DFT results

At the PBEsol level, Ru2CoNi2Al3 in R3m, no. 160 (+1% uniaxial strain along [1-100]) shows a density of states N(E) averaged over approximately E_F ± 0.2 eV of 0.767 states/eV per atom, a spin polarisation in the vicinity of the Fermi level of -48.53 %, a highest spin moment of any atom of 1.682 μB, a strain energy per atom of 0.848 meV atom⁻¹ and a uniaxial stress σ (positive in tension) of 2.149 GPa.

According to PBEsol, Ta3VC4 in Pm-3m, no. 221 has a volume of 10.5 Å^3/atom.